{"compound": "Y5ScAl6", "space_group": "Immm", "method": "r2SCAN", "reflectivity at 450 nm [%]": 59, "reflectivity at 550 nm [%]": 61, "reflectivity at 633 nm [%]": 60, "reflectivity at 650 nm [%]": 60}
{"compound": "HfPdSi", "space_group": "Pnma", "method": "r2SCAN", "reflectivity at 450 nm [%]": 48, "reflectivity at 550 nm [%]": 53, "reflectivity at 633 nm [%]": 57, "reflectivity at 650 nm [%]": 56}
{"compound": "ZrRhZnAl", "space_group": "F-43m", "method": "r2SCAN", "reflectivity at 450 nm [%]": 51, "reflectivity at 550 nm [%]": 45, "reflectivity at 633 nm [%]": 49, "reflectivity at 650 nm [%]": 52}
{"compound": "Fr4Pa3O10", "space_group": "I4/mmm", "method": "r2SCAN", "reflectivity at 450 nm [%]": 12, "reflectivity at 550 nm [%]": 10, "reflectivity at 633 nm [%]": 9, "reflectivity at 650 nm [%]": 9}
{"compound": "C14 Laves phase KAu2", "space_group": "P63/mmc", "method": "r2SCAN", "reflectivity at 450 nm [%]": 47, "reflectivity at 550 nm [%]": 37, "reflectivity at 633 nm [%]": 36, "reflectivity at 650 nm [%]": 41}
{"compound": "Sc3TiRu4", "space_group": "P4/mmm", "method": "r2SCAN", "reflectivity at 450 nm [%]": 48, "reflectivity at 550 nm [%]": 48, "reflectivity at 633 nm [%]": 47, "reflectivity at 650 nm [%]": 46}
{"compound": "Ti3PdO", "space_group": "Cmcm", "method": "r2SCAN", "reflectivity at 450 nm [%]": 52, "reflectivity at 550 nm [%]": 57, "reflectivity at 633 nm [%]": 61, "reflectivity at 650 nm [%]": 61}
{"compound": "TiFeCo2", "space_group": "P4/mmm", "method": "r2SCAN", "reflectivity at 450 nm [%]": 56, "reflectivity at 550 nm [%]": 55, "reflectivity at 633 nm [%]": 56, "reflectivity at 650 nm [%]": 57}
{"compound": "NiCu2Al4", "space_group": "I4/mmm", "method": "r2SCAN", "reflectivity at 450 nm [%]": 63, "reflectivity at 550 nm [%]": 64, "reflectivity at 633 nm [%]": 58, "reflectivity at 650 nm [%]": 57}
{"compound": "Ta3Ru2Pt", "space_group": "Cmmm", "method": "r2SCAN", "reflectivity at 450 nm [%]": 58, "reflectivity at 550 nm [%]": 55, "reflectivity at 633 nm [%]": 53, "reflectivity at 650 nm [%]": 52}
{"compound": "Mg3Cu4Ga2", "space_group": "C2/m", "method": "r2SCAN", "reflectivity at 450 nm [%]": 54, "reflectivity at 550 nm [%]": 72, "reflectivity at 633 nm [%]": 78, "reflectivity at 650 nm [%]": 79}
{"compound": "Y6P2TeSe3", "space_group": "C2/m", "method": "r2SCAN", "reflectivity at 450 nm [%]": 19, "reflectivity at 550 nm [%]": 12, "reflectivity at 633 nm [%]": 34, "reflectivity at 650 nm [%]": 39}